When helium hopping between interstitial positions in Al₃Ni₂ (P-3m1) (at the highest-energy saddle point for 3D diffusion, He coordinated by 2 Ni and 1 Al) is calculated with r²SCAN, the Bader charge of He is -0.23 e and the Bader volume of He is 4.0 Å³.
When helium hopping between interstitial positions in AlMo₃ (Pm-3n) (at the highest-energy saddle point for 3D diffusion, He coordinated by 3 Mo and 1 Al) is calculated with r²SCAN, the Bader charge of He is -0.21 e and the Bader volume of He is 3.7 Å³.
When one He atom in amorphous-phase LaAlO₃ (at one cell's bottleneck, in a ring of 2 Al, 2 La and 4 O atoms, centred 1.83 Å from the nearest atom of the undisturbed glass, closest contact He to O 2.09 Å, at the transition state) is calculated with r2SCAN+rVV10 (remark: a learned potential made the glass; the top is approximate, as no saddle converged), the Bader charge of He is -0.06 e, the largest displacement of an atom of the glass is 0.27 Å and the strain energy of the glass is 0.28 eV.